Simulation summary

Q: What does r2SCAN+rVV10 give for glassy La22.1Hf18O41.3N18.6 (remark: a learned potential made the glass)?
A: The density is 7.672 g/cm³, the Young's modulus is 105 GPa, the mean coordination of the cations is 6.11, the mean bond length is 2.341 Å and the formation energy is -3.05 eV/atom.

Task: estimate the r²SCAN result for glassy Zr24.6La7.7Bi2.8O64.9 (remark: a learned potential made the glass).
Answer: static dielectric constant 24.9

Q: What does r2SCAN with HSE06's shift give for glassy Ta15.7Nb12.9O71.4 (remark: a learned potential made the glass)?
A: The theoretical Tauc gap is 4.33 eV and the refractive index at 633 nm is 2.096.

Q: What does r2SCAN with HSE06's shift give for glassy germanium-silicon-tellurium-selenium (22 at.% Ge, 27 at.% Si, 23 at.% Te and 28 at.% Se) (remark: a learned potential made the glass)?
A: The refractive index at 1550 nm is 3.131.

Task: estimate the r2SCAN+rVV10 result for amorphous Si50Al30Ge20 oxide (remark: a learned potential made the glass).
Answer: density 2.729 g/cm³, Young's modulus 70.2 GPa, mean coordination of the cations 4.06, mean bond length 1.692 Å and formation energy -2.74 eV/atom

Task: estimate the r2SCAN with HSE06's shift result for glassy ITZO (In:Sn:Zn = 58:26:16) (remark: a learned potential made the glass).
Answer: refractive index at 633 nm 2.123

Task: estimate the r2SCAN+rVV10 result for glassy Si39.3Al2.5O9.9N48.3 (remark: a learned potential made the glass).
Answer: density 3.023 g/cm³, Young's modulus 241 GPa, mean coordination of the cations 4.05, mean bond length 1.737 Å and formation energy -1.36 eV/atom

Q: What does r2SCAN+rVV10 give for amorphous Zn68Ga32 oxide (remark: a learned potential made the glass)?
A: The density is 5.381 g/cm³, the Young's modulus is 93.0 GPa, the mean coordination of the cations is 4.21, the mean bond length is 1.945 Å and the formation energy is -1.71 eV/atom.

Task: estimate the HSE result for glassy Al22.8Si14.9La3.7O36.3N22.2 (remark: a learned potential made the glass).
Answer: theoretical gap with tail states 4.08 eV

Q: What does r2SCAN+rVV10 give for amorphous Al50Mg50 oxide (remark: a learned potential made the glass)?
A: The density is 3.039 g/cm³, the Young's modulus is 141 GPa, the mean coordination of the cations is 4.62, the mean bond length is 1.919 Å and the formation energy is -3.08 eV/atom.

Q: What does r2SCAN+rVV10 give for amorphous Sb37Ge14S49 (remark: a learned potential made the glass)?
A: The density is 4.233 g/cm³, the Young's modulus is 23.9 GPa, the mean coordination is 2.68, the mean bond length is 2.505 Å and the formation energy is -0.148 eV/atom.

Q: What does r²SCAN give for melt-quenched amorphous iron-boron-phosphorus (68 at.% Fe, 15 at.% B and 17 at.% P) (remark: a learned potential made the glass)?
A: The density is 6.889 g/cm³, the mean coordination is 11.7, the mean bond length is 2.466 Å and the formation energy is -0.0971 eV/atom.

Task: estimate the r2SCAN with HSE06's shift result for glassy gallium-antimony-tellurium (12 at.% Ga, 50 at.% Sb and 38 at.% Te) (remark: a learned potential made the glass; this method failed a lab check: Tauc gap, between like materials).
Answer: theoretical Tauc gap 0.365 eV

Q: What does r2SCAN with HSE06's shift give for amorphous Ta58Nb42 oxide (remark: a learned potential made the glass)?
A: The theoretical Tauc gap is 4.37 eV and the refractive index at 633 nm is 2.087.

Task: estimate the r2SCAN with HSE06's shift result for glassy Si0.77N0.23:H (26 at.% H, density 2.455 g/cm³) (remark: a learned potential made the glass; this method failed a lab check: refractive index).
Answer: refractive index at 633 nm 3.341

Q: What does r²SCAN give for glassy antimony-selenium (49 at.% Sb and 51 at.% Se) (remark: a learned potential made the glass)?
A: The static dielectric constant is 28.4.